Calculated properties

gallium monophosphide, V_Ga–N_P center, charge -2, spin 1/2, about C1 symmetry, nucleus: P with 4 Ga at 2.36 to 2.41 Å, 7.45 Å from the atom with the most spin by r²SCAN on HSE06 geometries => N↑ − N↓ in the atom's Voronoi cell 0.034 electrons
aqueous cleavage of the Si-C bond of Si(OH)₃-C₆H₅ (a cluster model of a low-k film, as made or after a plasma) by F⁻, 1 M etchant, 3 more waters treated explicitly, associative channel by r²SCAN-D4/SMD//B3LYP-D4 (remark: this method missed its lab check; the change with temperature is unreliable) => log₁₀(k_TST/s⁻¹) per bond (80 °C, [etchant] = 1 M) -6.6
reaction BCl₂(NC₄H₈)(g) → BCl(NC₄H₈)(g) + Cl(g), ligand: pyrrolidino by B2GP-PLYP-D3(BJ)//ωB97X-D3(BJ) (remark: not checked against measurements) => bond cleavage energy at 0 K 5.15 eV
decomposition of N₂O* to NO* + N* over Rh(111) in the presence of coadsorbed cyclopentadienyl (Cp) at 1.9 nm⁻², lateral cell area: 1.57 nm² by rev-vdW-DF2 (remark: this method missed its lab check on clean surfaces' barriers) => activation barrier relative to the adsorbed reactant 0.34 eV, Ea of the reverse step, with the products adsorbed apart as the reference 2.18 eV, apparent activation barrier, referenced to the gas-phase reactant -0.42 eV